DFT results

Calculations on Pt4Fe3Mn (space group No. 139) (on the lattice of MnFe3Ni4) with WC yield a density of states within about 0.2 eV of the Fermi energy of 0.882 states/eV per atom, a spin polarisation of the electronic states near the Fermi level of 25.29 % and a maximum spin magnetic moment on a single atom of 2.600 μ_B. Calculations on pyrochlore yttrium hafnate (+1% uniaxial strain along [110], other dimensions held) with DFT (PBE) yield a mean distance to the closest neighbouring atom of 2.131 Å, a shortest Y–neighbor distance in the first coordination shell of 2.276 Å and a longest Y–X distance (X = first-shell neighbor) of 2.541 Å. With RPBE, we obtain for C15 V2Ta (space group No. 227) a density of states at the Fermi level of 1.918 states/eV per atom. With DFT (PBEsol), we obtain for MnFe2 (space group C2/m) (+2.4% uniaxial strain along [001]) a calculated energy gap of 0.00 eV. Calculations on PtHf4Si3 (space group No. 6) (+4.5% biaxial strain in the (001) plane, other dimensions held) with DFT (PBE) yield a calculated energy gap of 0.00 eV. As measured, unstrained SnO2 (rutile, P42/mnm) has a highest zone-centre phonon of 776 cm⁻¹ (B2g Raman). Calculations on rutile SnO2 (space group P42/mnm) (+1.2% biaxial strain in the (001) plane) with rigid-ion Morse (force field) (remark: without LO-TO splitting) yield a top zone-centre optical mode of 830 cm^-1. Calculations on HfSiC2 (space group No. 156) with PET-OMAD-S (machine-learned potential) yield a lowest zone-center optical phonon frequency (negative if imaginary) of 12.36 cm^-1. Calculations on Ni2Co2GeSi3 (space group No. 6) with PET-OMat-S (machine-learned potential) yield a cell volume per atom of 12.3 Å³ per atom. With PBE+D3, we obtain for rhombohedral perovskite lanthanum gallate a formation enthalpy of -2.78 eV atom⁻¹. With DFT-LDA, we obtain for La2NiZnO6 (space group R-3) (-1.5% uniaxial strain along [0001]) a strain energy Es of 1.852 meV per atom and a uniaxial tensile stress (negative in compression) of -3.576 GPa. With CHGNet 0.3.0 (machine-learned potential), we obtain for Al3PAs2 (space group No. 44) (remark: without LO-TO splitting) a top zone-centre optical mode of 317 cm^-1. Calculations on ZnCdMgTe3 (space group No. 156) with DFT (PBE) yield a formation enthalpy of -0.58 eV atom⁻¹. With DFT-LDA, we obtain for ZnHgSe2 (space group No. 156) a cell volume per atom of 24.8 Å³ per atom. Calculations on ScBN2 (space group No. 187) with DFT-LDA yield a density of states within about 0.4 eV of the Fermi energy of 0.283 states/eV per atom. With SevenNet-l3i5 (machine-learned potential), we obtain for Al4MgZnO8 (space group F-43m) (+2% biaxial strain in the (111) plane, other dimensions held) a strain energy Es of 10.74 meV per atom and an avg. in-plane stress (+ = tension) of 8.452 GPa. Calculations on Cd2RhMn (space group No. 225) (at 3 GPa) with DFT (PBE) yield a cell volume per atom of 16.7 Å³ per atom.